Calculated properties

Crystal & Symmetry & Case & Method & Remark & Result \\
\hline
baddeleyite-type hafnium dioxide & - & interstitial N atom, net magnetization 0 μB (q = +1), 1 μB (q = 0), metastable geometry for q = 0 & r2SCAN & one vibration describes it poorly; such values missed their lab check & Huang Rhys factor (charge +1, from the geometry of charge 0) 34; effective phonon energy (charge +1, along the +1/0 configuration coordinate) 41 meV; effective phonon energy (charge 0, along the +1/0 configuration coordinate) 31 meV \\
α-quartz SiO2 & P3221 & vacancy of O next to a vacancy of Si, net spin 0 μB at charge +2 and 1 μB at charge +1, in a metastable form at charge +2 & HISS & a lower electronic state was found; it has rearranged away from the named sites; one charge is never the lowest (negative U); an unsure charge correction; one vibration describes it poorly; from an extrapolated curve; such values missed their lab check & Huang Rhys factor (charge +2, from the geometry of charge +1) 97 \\